Computed values

| Crystal | System | Functional | Remark | Result |
|---|---|---|---|---|
| a-InGaZnO₄ obtained at a quenching rate of 270 K ps⁻¹ | O atom (bonded to 1 Ga and 2 Zn at 1.85 to 1.97 Å), pristine, quenched model 1 | LAK on r²SCAN geometries | such values missed their lab check; a learned potential made the glass; the sign means little, as η is near 1 | ¹⁷O NMR quadrupolar coupling parameter C_Q 4.96 MHz |
| methylated a-SiO₂ (SiOCH model) with 2.8 Si-CH₃ and 1.4 OH per nm² | inhibitor layer of 1,3-diisopropylimidazol-2-ylidene (bound by IiPr + H* → C9H17N2*), 1.45 nm² supercell | HSE06-D3(BJ)//r²SCAN+rVV10 | r2SCAN+rVV10 missed its lab check on layers' densities and losses; one more molecule would fit; one patch of a glass that a learned potential made; the slab may have a lower form | number of molecules per unit area at saturation (until sites run out or further molecules gain over 0.5 eV less than the first) 0.7 molecules per nm² |
| the reaction cyclo[C(CH2CH3)CH2CH2CH2CH2CH2]* → cyclo[C(CH2CH3)CH2CH2CH2CH2CH]* + H* on Ru(0001) | - | harmonic transition-state theory on rev-vdW-DF2 | this method missed its lab check on barriers | log₁₀ of the forward rate constant kf (s⁻¹) at 200 °C 7.9; log₁₀ of the forward rate constant kf (s⁻¹) at 300 °C 8.8; log₁₀ of the forward rate constant kf (s⁻¹) at 400 °C 9.4; lg(k_rev/s⁻¹) at 300 °C, site-normalised, unit coverages 2.2 |